Simulation summary

A (10-11) slab of boron subphosphide (R-3m) (9.5 Å slab) was studied in PET-MAD-S 1.6+D3(BJ) (machine-learned potential), where its surface formation energy equals 3.59 J m⁻².
A (100) slab of rutile-type zirconium(IV) oxide (9.8 Å slab) was studied in MACE-MPA-0+D3(BJ) (machine-learned potential), where its surface formation energy equals 1.33 J m⁻². When ZrO2 (monoclinic, P21/c) is measured, the mean surface energy is 1.9 J/m² (surface enthalpy, derived from experimental data).
Within DFT-PBE, a (110) slab of ordered Sr0.5Ca0.5 (P4/mmm) (17.3 Å slab) is found to have a surface formation energy of 0.40 J m⁻².
A (10-10) slab of Al3Pt2 (P-3m1) (7.3 Å slab) was studied in PET-MAD-S 1.6 (machine-learned potential), where its surface formation energy equals 2.04 J m⁻².
Within DFT-r2SCAN, the (10-11) surface of AgAl (R-3m) (5.1 Å film) (remark: doubtful: it includes the strain energy of another functional's geometry) is found to have a surface formation energy of 0.90 J m⁻².
The (111) surface of vacancy-ordered double perovskite Cs2MoCl6 (Fm-3m) (6.1 Å film) was studied in MACE-MPA-0 (machine-learned potential), where its surface formation energy equals 0.05 J m⁻².
The (001) surface of AuBe (P213) (4.7 Å film) was studied in PBE+SOC (remark: doubtful: it includes the strain energy of another functional's geometry), where its surface formation energy equals 0.94 J m⁻².
A (11-20) slab of ordered Cd0.25Hg0.25Zn0.5S (P3m1) (5.9 Å slab) was studied in DFT-PBEsol, where its surface formation energy equals 0.36 J m⁻².
Within PET-OMat-S (machine-learned potential), a (11-20) slab of ordered Ga0.5Al0.5N (P3m1) (4.7 Å slab) is found to have a surface formation energy of 2.02 J m⁻².
Within DFT-PBE, a (100) slab of CuScP2 (P4/nmm) (3.6 Å slab) is found to have a surface formation energy of 1.06 J m⁻².
Within PBE+D3(BJ), a (010) slab of La4S5O (Cm) (6.4 Å slab) (remark: doubtful: it includes the strain energy of another functional's geometry) is found to have a surface formation energy of 0.94 J m⁻².
A (100) slab of FeCo (Cmmm) (4.2 Å slab) was studied in DFT-PBEsol, where its surface formation energy equals 2.97 J m⁻².
The (100) surface of Mg3Zn2O5 (C2/m) (13.0 Å film) was studied in rigid-ion Morse (force field), where its surface formation energy equals 2.77 J m⁻².
Within PET-OMat-S+D3(BJ) (machine-learned potential), a (11-20) slab of ordered In0.5Ga0.5As (P3m1) (6.2 Å slab) is found to have a surface formation energy of 0.64 J m⁻².
Within SCAN, a (11-20) slab of ordered Ga0.2Al0.8P (R3m) (5.8 Å slab) (remark: doubtful: it includes the strain energy of another functional's geometry) is found to have a surface formation energy of 1.10 J m⁻².
A (10-10) slab of CuCo (P6_3/mmc) (6.4 Å slab) was studied in RPBE (remark: doubtful: it includes the strain energy of another functional's geometry), where its surface formation energy equals 1.92 J m⁻².
A (11-20) slab of sodium yttrium chloride (R-3) (10.5 Å slab) was studied in DFT-PBE (remark: doubtful: it includes the strain energy of another functional's geometry), where its surface formation energy equals 0.28 J m⁻².
A (110) slab of alpha-copper indium selenide (6.2 Å slab) was studied in AM05 (remark: doubtful: it includes the strain energy of another functional's geometry), where its surface formation energy equals 0.36 J m⁻².
Within DFT-PBEsol, a (100) slab of NiCuSrAs2 (I-4m2) (8.3 Å slab) is found to have a surface formation energy of 0.96 J m⁻².
A (111) slab of elemental iron (Fm-3m) (5.9 Å slab) was studied in DFT-PBEsol (remark: doubtful), where its surface formation energy equals 3.05 J m⁻². Experimentally, Fe (phase not stated) has a mean surface energy of 2 J/m² (at elevated temperature).
Within MACE-MPA-0+D3(BJ) (machine-learned potential), the (001) surface of CuP2 (P21/c) (3.5 Å film) is found to have a surface formation energy of 1.11 J m⁻².
Within PET-OMAD-S (machine-learned potential), a (11-20) slab of ordered Hf0.25Zr0.75N (P-6m2) (7.9 Å slab) is found to have a surface formation energy of 2.54 J m⁻².
A (001) slab of MoW2Si6 (C2/m) (17.9 Å slab) was studied in DFT-r2SCAN, where its surface formation energy equals 2.94 J m⁻².
The (100) surface of MgHg4S5 (I-4m2) (8.3 Å film) was studied in MACE-MPA-0 (machine-learned potential), where its surface formation energy equals 0.21 J m⁻².
Within optB88-vdW, the (010) surface of AlGaAs2 (Cm) (6.0 Å film) (remark: doubtful: it includes the strain energy of another functional's geometry) is found to have a surface formation energy of 0.78 J m⁻².
Within DFT-PBEsol, a (100) slab of RuMoSr2O6 (I4/m) (11.2 Å slab) (remark: doubtful: it includes the strain energy of another functional's geometry) is found to have a surface formation energy of 1.39 J m⁻².
A (010) slab of Zn2BeS2Se (Imm2) (22.2 Å slab) was studied in revPBE+D3(BJ) (remark: doubtful: it includes the strain energy of another functional's geometry), where its surface formation energy equals 0.83 J m⁻².
A (100) slab of PbMg (C2/m) (21.9 Å slab) was studied in DFT (LDA) (remark: doubtful: it includes the strain energy of another functional's geometry), where its surface formation energy equals 0.46 J m⁻².
A (001) slab of CoRuSi2 (P2_1) (4.6 Å slab) was studied in DFT-PBEsol, where its surface formation energy equals 2.19 J m⁻².
Within PBE+D3(BJ), the (11-20) surface of HgZnS2 (R3m) (6.0 Å film) (remark: doubtful: it includes the strain energy of another functional's geometry) is found to have a surface formation energy of 0.47 J m⁻².
The (010) surface of Ni2GeSi (Pmc21) (11.5 Å film) was studied in MACE-MPA-0 (machine-learned potential), where its surface formation energy equals 1.86 J m⁻².
A (11-20) slab of WC-type molybdenum monophosphide (4.8 Å slab) was studied in DFT (LDA), where its surface formation energy equals 2.68 J m⁻².